## amorphous SiO2 with 4.1 OH groups/nm², C atom (in a molecule with no bond to the surface; bonded to 3 F and C) of intact adsorbed CF3COOH, areal coverage of 0.69 per square nanometer
PBEsol ΔSCF on r2SCAN+rVV10 geometries results
remark: its lab check passed, but had no case like this; one small patch, and a learned potential made the glass; the surface is metastable, as it has a lower form
C 1s XPS binding energy referred to the vacuum level of the surface before adsorption and calibrated to a single measured peak: 297.99 eV

## Al(CH3)ClF adsorbed on the Al-terminated Al3Ta(110) surface
rev-vdW-DF2 results
nearest-neighbour Al_ads–Ta_surf distance: 2.81 Å
nearest-neighbour distance from adsorbate Al to surface Al: 2.85 Å
nearest-neighbour Cl_ads–Al_surf distance: 2.38 Å
nearest-neighbour F_ads–Al_surf distance: 1.88 Å
Al–C bond length in the adsorbate: 1.97 Å
C–H bond length in the adsorbate: 1.10 Å

## the aqueous cleavage of the Ga-As bond of Ga(OH)2(H2O)-AsH2 (a cluster model of GaAs) by HCl, 3 further explicit waters, etchant at 1 mol/L, its parts already together, direct path with no adduct
ωB97M-V/C-PCM//B3LYP-D4 results
remark: this method missed its lab check; includes the metal's uptake of water; the metal may hold too few waters
Gibbs free energy of association of the separated reactants into the reactant complex at 25 °C: -33.0 kJ mol⁻¹
Gibbs free energy of the first transition state (H transfer) relative to the separated reactants at 25 °C: 35.5 kJ mol⁻¹
ΔG(separated reactants → intermediate) at 25 °C (bond intact, no new groups on the metal other than aqua ligands): 20.5 kJ mol⁻¹
Gibbs energy of the second transition state relative to the separated reactants (Ga-Cl forms and Ga-As breaks, 25 °C): 14.3 kJ/mol
ΔG of the product complex vs. separated reactants (25 °C): -44.7 kJ mol⁻¹

## Ru(0001) with a quarter monolayer of atomic oxygen adsorbed at hcp hollows in a (2×2) arrangement, C atom (bonded to H, 2 C and Co, and to Ru of the surface) of intact adsorbed CoCp2, areal coverage of 0.99 per square nanometer
RPBE ΔSCF on r2SCAN+rVV10 geometries results
remark: its lab check passed, but had no case like this
C 1s core-level binding energy (CLBE, Fermi-level reference, aligned to one measured peak): 284.90 eV

## 4H-SiC (P63mc), P on C's site next to interstitial C, 4H polytype, charge -1, on the C site with 4 Si at 1.88 to 1.90 Å, atom: P with 4 Si at 2.12 to 2.16 Å, part of the defect
r2SCAN ΔSCF results
remark: such values missed their lab check, which had only other elements
P 2p binding energy minus that of phosphorus substituting for silicon in charge state +1: -4.12 eV
initial-state term of ΔEB(P 2p) (reference: P on the Si site, defect charge +1): -4.00 eV
core-hole screening contribution to the P 2p binding-energy shift with respect to substitutional P_Si with charge +1: -0.12 eV

## Nb4C3 (Pm-3m, cubic)
rev-vdW-DF2 results
remark: not checked against measurements; has imaginary modes
harmonic ΔG of formation at 200 °C: -0.505 eV/atom
harmonic ΔG of formation at 300 °C: -0.505 eV/atom
harmonic ΔG of formation at 400 °C: -0.506 eV/atom

## amorphous InGaZnO_x (In/Ga/Zn molar ratio 1/4/1), O atom (bonded to 2 Ga and 1 Zn; 2.88 Å from the defect) at an O vacancy holding one H (charge -1; as H on metal; the missing O was bonded to 3 Ga; nearest metals Ga at 1.8 Å, Ga at 2.0 Å, Ga at 2.3 Å, In at 2.8 Å and Ga at 2.9 Å)
DFT-r2SCAN results
remark: not checked against measurements; a learned potential made the glass; metals trap two of the electrons, and in HSE06 such forms are almost never as stable as charge +1; includes a lasting rearrangement of the glass; without the cell's charged background, about 0.2 eV higher per unit of positive charge; with the core hole its sign may differ
initial-state O 1s binding energy relative to the average for oxygen in the defect-free film: -0.64 eV
O 1s binding energy shift in the initial-state approximation, relative to the same atom without the defect: -0.01 eV

## NH/NiAl(110), clean surface, intact molecule, surface coverage 1.08 nm^-2
vdW-DF2 results
shortest interfacial N-Al bond, adsorbate N to substrate Al: 1.90 Å

## the reaction CH3OH* → CH3* + OH* on Co(0001)
optB88-vdW//rev-vdW-DF2 results
remark: the same calculation in rev-vdW-DF2 missed its lab check; the path may rise further; a lower path, on which other bonds change too, may exist; only an estimate, as no saddle converged
reaction barrier measured from the adsorbed reactant: 0.97 eV
TS energy vs. gas-phase reactant: 0.36 eV

## Σ13 (510)[001] symmetric tilt grain boundary in diamond-cubic Ge
DFT-r2SCAN results
remark: from thin grains and few k-points, so it can be tenths of an eV off; may depend on the cell's size
highest occupied level minus bulk valence band maximum: -0.26 eV
lowest unoccupied state energy referenced to the bulk conduction-band minimum: -0.15 eV

## excess Mo atom in non-crystalline HfSiO4, average of the lowest-energy sites of the cells
DFT-r2SCAN results
remark: not checked against measurements; a learned potential made the glass; charge or spin leaves the guest in some cells
(+1/0) charge transition level above the VBM: 3.64 eV

## zinc-blende aluminum monophosphide (F-43m, cubic), Cu at an interstitial site (Cu_i), 1E20 defects/cc, defect charge +1, free-carrier scattering off
HSE06 (partly with r2SCAN force constants) + T-matrix and Boltzmann transport results
remark: the same calculation in r2SCAN missed its lab check on dopants that give free carriers; the defect's scattering is probably a little low
phonon heat conductivity at a temperature of 200 K: 65.4 W/m-K
phonon heat conductivity at a temperature of 400 K: 37.0 W/m-K
phonon heat conductivity at a temperature of 600 K: 26.4 W/m-K